First-principles data

monoclinic Fe₇Co [P2/m]; PBEsol; net moment: 2.36 μB per atom
cubic HfCoSi [F-43m], fixed VCoSi cell; PBEsol (remark: doubtful); net moment: 0.13 μB per atom